Computed values

Ag1 K1 Pb1 Se2 (P2/c); DFT-r2SCAN; mean distance from the K site to its 8 nearest neighbours 3.367 Å
KTiSe2 (C2/c); DFT-r2SCAN; mean distance from the K site to its 8 nearest neighbours 3.638 Å